Calculated properties

We ran r²SCAN ΔSCF on a silver atom occupying a titanium lattice site (Ag_Ti) in tetragonal SrTiO3 (charge +1, atom: Ag with 6 O at 1.98 Å, part of the defect) (remark: such values missed their lab check, which had only other elements; metastable, as the same atoms form a lower defect; less sure, as charge may have moved towards the hole) and found that its Ag 3d core-level shift with respect to Ag_Ti in the -3 charge state is 5.35 eV and its final-state relaxation contribution to the Ag 3d BE shift (reference: Ag on the Ti sublattice at charge -3) is -2.13 eV.